Formula & Symmetry & System & Functional & Result \\
\hline
Al7BN8 & Cm & interstitial N & the study of a defect (r2SCAN, against HSE06's band edges) & defect formation energy E$_{f}$ (E$_{F}$ at midgap, most favorable chemical potentials) 3.75 eV; interstitial formation energy at mid-gap (elemental reference) 2.72 eV \\
InPd$_{2}$Ba & Pnma, #62 & - & DFT (r2SCAN) & volume per atom 24.6 Å^3/atom \\
W$_{7}$HfSi$_{16}$O$_{48}$ & C2, #5 & - & r2SCAN+U & volume per atom 12.4 Å^3/atom \\
MnIn15Te8S16 & Cm & - & HSEsol & magnetic moment per atom 0.10 μB/atom \\
InNi$_{2}$Zr$_{2}$ (201) surface & P4/mbm, #127 & treated as non-magnetic & DFT (r2SCAN) & vacuum work function 3.91 eV \\
Zn$_{2}$CaSrAs$_{3}$ & C2/m, #12 & start: r²SCAN & GW (G₀W₀@r2SCAN) & calculated band gap E$_{g}$ 1.02 eV \\
natisite-type VLi$_{2}$SiO$_{5}$ & - & - & r2SCAN+U & shear elastic modulus 68 GPa; tensile modulus 169 GPa \\
IrCoSb$_{4}$C$_{6}$O$_{6}$F$_{26}$ & P1, #1 & - & hybrid DFT (HSE06) & calculated band gap E$_{g}$ 4.10 eV \\
La$_{2}$CuSe$_{4}$O$_{12}$ & P2$_{1}$/c, #14 & - & DFT (r2SCAN) & calculated smallest direct band-gap energy E$_{g}$,dir 1.89 eV \\
CuNiSc$_{4}$Si$_{6}$ (102) surface & Fmm2, #42 & treated as non-magnetic & DFT (r2SCAN) & surface formation energy 1.35 J m⁻² \\
CuYBaSe$_{3}$ & Cmcm, #63 & - & DFT (r2SCAN) & calculated band gap E$_{g}$ 1.25 eV \\
Hf$_{2}$B$_{3}$ (0001) surface & R-3m, #166 & - & r2SCAN+rVV10 & surface formation energy 2.32 J m⁻² \\
L12 Pd$_{3}$Co & - & - & DFT (r2SCAN) & ρ 11.03 g/cc; ΔE vs. competing phases 34 meV per atom; cohesive energy E$_{c}$ 4.25 eV/atom \\
MoCoB & Pnma & - & RPBE & RPBE ΔE$_{ads}$(*H) -0.71 eV \\
Ti$_{2}$N & Cmcm, #63 & - & DFT (r2SCAN) & bulk elastic modulus 173 GPa \\
Ag2In2TeSe3 & C2 & (110) surface & r2SCAN+rVV10 & surface formation energy 0.44 J m⁻² \\